Simulation summary

Calculations on the gas-phase TaI5···AlH(CH3)2 adduct formed prior to ligand exchange to TaHI4 and Al(CH3)2I (in the singlet electronic state) with ωB97X-D3(BJ) yield a d(Al–I) for the bond formed by the reaction of 2.85 angstrom and a Mayer bond order (MBO) of the Al–I bond created during the reaction of 0.34.
With ωB97X-D3(BJ), we obtain for the product adduct in the gas-phase ligand-exchange reaction of TiI4 with Al(CH3)3 to give Ti(CH3)I3 and Al(CH3)2I (in the singlet electronic state) a d(Al–I) for the bond formed by the reaction of 2.63 angstrom and a Mayer bond order (MBO) of the Al–I bond created during the reaction of 0.60.